Q: What does r2SCAN meta-GGA give for Ga2Cu4Ca3 (space group C2/m)?
A: The σ_abs/V for a small spherical nanoparticle in water at λ = 400–700 nm is 32 μm²/μm³ and the σ_abs/V for a small spherical nanoparticle in water at λ = 700–1350 nm is 4.8 μm²/μm³.

Task: estimate the r2SCAN meta-GGA result for InCu8Sc3 (space group P3m1).
Answer: σ_abs/V for a small spherical nanoparticle in water at λ = 400–700 nm 19 μm²/μm³ and σ_abs/V for a small spherical nanoparticle in water at λ = 700–1350 nm 4.6 μm²/μm³

Task: estimate the r2SCAN meta-GGA result for Ag3MgSr2As4 (space group P-4m2).
Answer: σ_abs/V for a small spherical nanoparticle in water at λ = 400–700 nm 12 μm²/μm³ and σ_abs/V for a small spherical nanoparticle in water at λ = 700–1350 nm 13 μm²/μm³

Q: What does r²SCAN+rVV10 give for AlZnSb2 (space group I-42d)?
A: The σ_abs/V for a small spherical nanoparticle in water at λ = 400–700 nm is 8.3 μm²/μm³ and the σ_abs/V for a small spherical nanoparticle in water at λ = 700–1350 nm is 22 μm²/μm³.

Q: What does r2SCAN meta-GGA give for BiAg2Pd8 (space group C2/m)?
A: The σ_abs/V for a small spherical nanoparticle in water at λ = 400–700 nm is 18 μm²/μm³ and the σ_abs/V for a small spherical nanoparticle in water at λ = 700–1350 nm is 4.3 μm²/μm³.

Q: What does r2SCAN meta-GGA give for CuPdLaAs2 (space group I-4m2)?
A: The σ_abs/V for a small spherical nanoparticle in water at λ = 400–700 nm is 18 μm²/μm³ and the σ_abs/V for a small spherical nanoparticle in water at λ = 700–1350 nm is 6.7 μm²/μm³.

Task: estimate the r2SCAN meta-GGA result for GaNiCoMg (space group F-43m).
Answer: σ_abs/V for a small spherical nanoparticle in water at λ = 400–700 nm 22 μm²/μm³ and σ_abs/V for a small spherical nanoparticle in water at λ = 700–1350 nm 5.0 μm²/μm³

Task: estimate the r2SCAN meta-GGA result for RhNi3Ti4 (space group R-3m).
Answer: σ_abs/V for a small spherical nanoparticle in water at λ = 400–700 nm 11 μm²/μm³ and σ_abs/V for a small spherical nanoparticle in water at λ = 700–1350 nm 6.9 μm²/μm³